Simulation summary

r2SCAN+rVV10 gives the reaction Al-O + NH3 → Al-NH2 + H-O of one molecule with one Al-O bond in amorphous Al2SiO5 (at one 1.7 Å bond picked for a low transition state, with the attacked Al bonded to 4 O, and the leaving O to 2 Al at an angle of 126° to the bond, with the molecule beside it, before it reacts) (remark: a learned potential made the glass; other bonds change too) an Al–O distance for the scissile bond (attacked to departing atom) of 1.72 Å, a d(Al–N) between the attacked atom and the N from the molecule of 3.16 Å, a separation between the incoming molecule's N and the transferred H of 1.03 Å and a distance of the transferred hydrogen atom from the leaving oxygen atom of 1.85 Å.